- SbAs3O2S4 (space group Cm): r²SCAN+D3(BJ) max. Γ phonon freq. (computed cell) 779.3 cm-1
- trigonal As2H2O6Zr (space group P-3m1): MACE-MPA-0+D3(BJ) (machine-learned potential) (remark: doubtful: it relaxed to a cell whose proportions differ from the given one's by over 8%) max. Γ phonon freq. (computed cell) 2200 cm-1
- monoclinic In3NPSb (space group Cm): PET-OMAD-S (machine-learned potential) max. Γ phonon freq. (computed cell) 472.1 cm-1
- monoclinic Br4I2K2Th (space group C2/m): rVV10 max. Γ phonon freq. (computed cell) 169.9 cm-1
- rock-salt CaSe (space group Fm-3m): r2SCAN meta-GGA max. Γ phonon freq. (computed cell) 199.1 cm-1
- orthorhombic BrI2LiNa2 (space group Cmcm): r2SCAN meta-GGA max. Γ phonon freq. (computed cell) 179.5 cm-1
- tetragonal NbTa2W3 (space group P4/mmm): PET-OMat-S (machine-learned potential) max. Γ phonon freq. (computed cell) 234.6 cm-1
- cubic magnesium telluride (MgTe) (space group Fm-3m): DFT (PBEsol) max. Γ phonon freq. (computed cell) 179.2 cm-1
- monoclinic AgHg2InS2Se2 (space group Cm): r2SCAN meta-GGA max. Γ phonon freq. (computed cell) 286.8 cm-1, ΔH_mix relative to AgHg2InS4 (Cm) and AgHg2InSe4 (Cm) 10.38 meV atom⁻¹
- monoclinic AsP3Sn4Sr4 (space group Cm): r2SCAN meta-GGA max. Γ phonon freq. (computed cell) 373.3 cm-1, ΔH_mix relative to SrSnAs (Cmcm) and SrSnP (Cmcm) -1.878 meV atom⁻¹
- rhombohedral AsO3Y (space group R3m): HSE06 hybrid DFT max. Γ phonon freq. (computed cell) 794.1 cm-1
- monoclinic Cu2Ga2SSeTe2 (space group C2): DFT-LDA max. Γ phonon freq. (computed cell) 325.7 cm-1